Simulation summary

At the r2SCAN level, Tb3Pd4As4 (space group Immm) shows a phonon-limited resistivity at 300 K along the best direction in r2SCAN of 56.93 μΩ cm.
According to r2SCAN, Mg2HfB6 (space group P6/mmm) has a phonon-limited resistivity at 300 K along the best direction in r2SCAN of 6.76 μΩ cm, a ratio of the highest to the lowest resistivity by direction in r2SCAN of 4.30, a phonon-limited resistivity at 77 K by Ziman's formula in r2SCAN of 0.68 μΩ cm, a rise of the phonon-limited resistivity with temperature at 300 K of 0.568 % per K, a Drude lifetime of the electrons at 300 K in r2SCAN of 18.1 fs and a plasma energy in r2SCAN of 4.42 eV.
At the r2SCAN level, Ca2Pt6B (space group Fm-3m) shows a phonon-limited resistivity at 300 K along the best direction in r2SCAN of 14.94 μΩ cm, a ratio of the highest to the lowest resistivity by direction in r2SCAN of 1.00, a phonon-limited resistivity at 77 K by Ziman's formula in r2SCAN of 2.90 μΩ cm, a rise of the phonon-limited resistivity with temperature at 300 K in r2SCAN of 0.357 % per K, a Drude lifetime of the electrons at 300 K in r2SCAN of 19.2 fs and a plasma energy in r2SCAN of 4.13 eV.
At the r2SCAN level, Ta2V3Ge (space group P63/mmc, hexagonal) shows a phonon-limited resistivity at 300 K along the best direction in r2SCAN of 80.04 μΩ cm, a ratio of the highest to the lowest resistivity by direction in r2SCAN of 1.67, a phonon-limited resistivity at 77 K by Ziman's formula in r2SCAN of 15.70 μΩ cm, a rise of the phonon-limited resistivity with temperature at 300 K in r2SCAN of 0.370 % per K, a Drude lifetime of the electrons at 300 K in r2SCAN of 4.5 fs and a plasma energy in r2SCAN of 3.15 eV.
At the r2SCAN level, ordered Hf0.5Zr0.5C (space group R-3m, rhombohedral) shows a phonon-limited resistivity at 300 K along the best direction in r2SCAN of 15.37 μΩ cm, a ratio of the highest to the lowest resistivity by direction in r2SCAN of 1.01, a phonon-limited resistivity at 77 K by Ziman's formula in r2SCAN of 0.95 μΩ cm, a rise of the phonon-limited resistivity with temperature at 300 K of 0.507 % per K, a Drude lifetime of the electrons at 300 K in r2SCAN of 26.6 fs and a plasma energy in r2SCAN of 3.45 eV.
According to r2SCAN, Ni3PdSi4 (space group Pm) has a phonon-limited resistivity at 300 K along the best direction in r2SCAN of 11.37 μΩ cm, a ratio of the highest to the lowest resistivity by direction in r2SCAN of 1.23, a phonon-limited resistivity at 77 K by Ziman's formula in r2SCAN of 1.59 μΩ cm, a rise of the phonon-limited resistivity with temperature at 300 K in r2SCAN of 0.383 % per K, a Drude lifetime of the electrons at 300 K in r2SCAN of 14.7 fs and a plasma energy in r2SCAN of 5.13 eV.
At the r2SCAN level, Zr6PtPb (space group Pm-3, cubic) shows a phonon-limited resistivity at 300 K along the best direction in r2SCAN of 80.61 μΩ cm, a ratio of the highest to the lowest resistivity by direction in r2SCAN of 1.00, a phonon-limited resistivity at 77 K by Ziman's formula in r2SCAN of 14.41 μΩ cm, a rise of the phonon-limited resistivity with temperature at 300 K in r2SCAN of 0.353 % per K, a Drude lifetime of the electrons at 300 K in r2SCAN of 6.1 fs and a plasma energy in r2SCAN of 3.16 eV.
At the r2SCAN level, PtGa (space group Pnma, orthorhombic) shows a phonon-limited resistivity at 300 K along the best direction in r2SCAN of 6.58 μΩ cm, a ratio of the highest to the lowest resistivity by direction in r2SCAN of 3.53, a phonon-limited resistivity at 77 K by Ziman's formula of 1.81 μΩ cm, a rise of the phonon-limited resistivity with temperature at 300 K in r2SCAN of 0.348 % per K, a Drude lifetime of the electrons at 300 K in r2SCAN of 12.5 fs and a plasma energy in r2SCAN of 6.57 eV.
According to r2SCAN, DyNbB4 (space group P6/mmm) has a phonon-limited resistivity at 300 K along the best direction in r2SCAN of 6.97 μΩ cm, a ratio of the highest to the lowest resistivity by direction in r2SCAN of 2.04, a phonon-limited resistivity at 77 K by Ziman's formula in r2SCAN of 0.56 μΩ cm, a rise of the phonon-limited resistivity with temperature at 300 K in r2SCAN of 0.507 % per K, a Drude lifetime of the electrons at 300 K in r2SCAN of 28.2 fs and a plasma energy in r2SCAN of 4.54 eV.
According to r2SCAN, ordered Ta0.5Nb0.5MoCN (space group Pmm2, orthorhombic) has a phonon-limited resistivity at 300 K along the best direction in r2SCAN of 15.67 μΩ cm, a ratio of the highest to the lowest resistivity by direction in r2SCAN of 1.47, a phonon-limited resistivity at 77 K by Ziman's formula in r2SCAN of 1.15 μΩ cm, a rise of the phonon-limited resistivity with temperature at 300 K in r2SCAN of 0.510 % per K, a Drude lifetime of the electrons at 300 K in r2SCAN of 62.7 fs and a plasma energy in r2SCAN of 2.07 eV.
According to r2SCAN, TiVB2 (space group Amm2, orthorhombic) has a phonon-limited resistivity at 300 K along the best direction in r2SCAN of 8.08 μΩ cm, a ratio of the highest to the lowest resistivity by direction in r2SCAN of 2.72, a phonon-limited resistivity at 77 K by Ziman's formula in r2SCAN of 0.51 μΩ cm, a rise of the phonon-limited resistivity with temperature at 300 K in r2SCAN of 0.498 % per K, a Drude lifetime of the electrons at 300 K in r2SCAN of 17.3 fs and a plasma energy in r2SCAN of 4.52 eV.
At the r2SCAN level, NiAs-type PtSb (space group P63/mmc) shows a phonon-limited resistivity at 300 K along the best direction in r2SCAN of 17.15 μΩ cm, a ratio of the highest to the lowest resistivity by direction in r2SCAN of 1.23, a phonon-limited resistivity at 77 K by Ziman's formula of 3.98 μΩ cm, a rise of the phonon-limited resistivity with temperature at 300 K in r2SCAN of 0.342 % per K, a Drude lifetime of the electrons at 300 K in r2SCAN of 6.3 fs and a plasma energy in r2SCAN of 6.51 eV.
According to r2SCAN, Pt2Au4Ga (space group I4/mmm, tetragonal) has a phonon-limited resistivity at 300 K along the best direction in r2SCAN of 4.32 μΩ cm, a ratio of the highest to the lowest resistivity by direction in r2SCAN of 1.07, a phonon-limited resistivity at 77 K by Ziman's formula in r2SCAN of 0.95 μΩ cm, a rise of the phonon-limited resistivity with temperature at 300 K in r2SCAN of 0.344 % per K, a Drude lifetime of the electrons at 300 K in r2SCAN of 19.3 fs and a plasma energy in r2SCAN of 7.49 eV.
According to r2SCAN, In7SnO12 (space group R-3, rhombohedral) has a phonon-limited resistivity at 300 K along the best direction in r2SCAN of 10.79 μΩ cm, a ratio of the highest to the lowest resistivity by direction in r2SCAN of 1.05, a phonon-limited resistivity at 77 K by Ziman's formula of 0.30 μΩ cm, a rise of the phonon-limited resistivity with temperature at 300 K in r2SCAN of 0.543 % per K, a Drude lifetime of the electrons at 300 K in r2SCAN of 50.3 fs and a plasma energy in r2SCAN of 2.95 eV.
According to r2SCAN, Mg2AgB3 (space group R-3m, rhombohedral) has a phonon-limited resistivity at 300 K along the best direction in r2SCAN of 8.32 μΩ cm, a ratio of the highest to the lowest resistivity by direction in r2SCAN of 3.06, a phonon-limited resistivity at 77 K by Ziman's formula in r2SCAN of 0.72 μΩ cm, a rise of the phonon-limited resistivity with temperature at 300 K of 0.562 % per K, a Drude lifetime of the electrons at 300 K in r2SCAN of 17.9 fs and a plasma energy in r2SCAN of 5.05 eV.
At the r2SCAN level, rock-salt ScSe (space group Fm-3m, cubic) shows a phonon-limited resistivity at 300 K along the best direction in r2SCAN of 55.80 μΩ cm, a ratio of the highest to the lowest resistivity by direction in r2SCAN of 1.00, a phonon-limited resistivity at 77 K by Ziman's formula of 11.58 μΩ cm, a rise of the phonon-limited resistivity with temperature at 300 K in r2SCAN of 0.345 % per K, a Drude lifetime of the electrons at 300 K in r2SCAN of 2.4 fs and a plasma energy in r2SCAN of 6.01 eV.
At the r2SCAN level, Ni3PtZn4 (space group Pmmm, orthorhombic) shows a phonon-limited resistivity at 300 K along the best direction in r2SCAN of 3.09 μΩ cm, a ratio of the highest to the lowest resistivity by direction in r2SCAN of 2.18, a phonon-limited resistivity at 77 K by Ziman's formula in r2SCAN of 0.76 μΩ cm, a rise of the phonon-limited resistivity with temperature at 300 K in r2SCAN of 0.358 % per K, a plasma energy in r2SCAN of 6.09 eV and a resistivity at 300 K of a square wire 8 nm wide in r2SCAN of 11.5 μΩ cm.
At the r2SCAN level, TbCoC2 (space group Amm2, orthorhombic) shows a phonon-limited resistivity at 300 K along the best direction in r2SCAN of 47.69 μΩ cm, a ratio of the highest to the lowest resistivity by direction in r2SCAN of 1.39, a phonon-limited resistivity at 77 K by Ziman's formula in r2SCAN of 5.04 μΩ cm, a rise of the phonon-limited resistivity with temperature at 300 K of 0.446 % per K, a Drude lifetime of the electrons at 300 K in r2SCAN of 19.2 fs and a plasma energy in r2SCAN of 2.15 eV.
At the r2SCAN level, Sc3Hf3Os4Ir2 (space group P4/mmm, tetragonal) shows a phonon-limited resistivity at 300 K along the best direction in r2SCAN of 2.86 μΩ cm.
At the r2SCAN level, CaMg2 (space group Fd-3m, cubic) shows a phonon-limited resistivity at 300 K along the best direction in r2SCAN of 9.31 μΩ cm, a ratio of the highest to the lowest resistivity by direction in r2SCAN of 1.00, a phonon-limited resistivity at 77 K by Ziman's formula in r2SCAN of 1.31 μΩ cm, a rise of the phonon-limited resistivity with temperature at 300 K in r2SCAN of 0.367 % per K, a Drude lifetime of the electrons at 300 K in r2SCAN of 18.8 fs and a plasma energy in r2SCAN of 5.28 eV.
At the r2SCAN level, ZnSc6N4 (space group I4/mmm, tetragonal) shows a phonon-limited resistivity at 300 K along the best direction in r2SCAN of 21.00 μΩ cm, a ratio of the highest to the lowest resistivity by direction in r2SCAN of 22.59, a phonon-limited resistivity at 77 K by Ziman's formula in r2SCAN of 2.75 μΩ cm, a rise of the phonon-limited resistivity with temperature at 300 K in r2SCAN of 0.442 % per K, a Drude lifetime of the electrons at 300 K of 18.5 fs and a plasma energy in r2SCAN of 2.93 eV.
At the r2SCAN level, CaCu2Si2 (space group I4/mmm) shows a phonon-limited resistivity at 300 K along the best direction in r2SCAN of 6.87 μΩ cm, a ratio of the highest to the lowest resistivity by direction in r2SCAN of 1.41, a phonon-limited resistivity at 77 K by Ziman's formula in r2SCAN of 1.03 μΩ cm, a rise of the phonon-limited resistivity with temperature at 300 K in r2SCAN of 0.393 % per K, a Drude lifetime of the electrons at 300 K in r2SCAN of 16.2 fs and a plasma energy in r2SCAN of 5.95 eV.
According to r2SCAN, AlZr6N4 (space group Cmcm, orthorhombic) has a phonon-limited resistivity at 300 K along the best direction in r2SCAN of 38.48 μΩ cm.
At the r2SCAN level, DyScHfRu3 (space group P4mm, tetragonal) shows a phonon-limited resistivity at 300 K along the best direction in r2SCAN of 5.45 μΩ cm, a ratio of the highest to the lowest resistivity by direction in r2SCAN of 1.13, a phonon-limited resistivity at 77 K by Ziman's formula in r2SCAN of 0.93 μΩ cm, a rise of the phonon-limited resistivity with temperature at 300 K in r2SCAN of 0.359 % per K, a Drude lifetime of the electrons at 300 K in r2SCAN of 23.8 fs and a plasma energy in r2SCAN of 6.03 eV.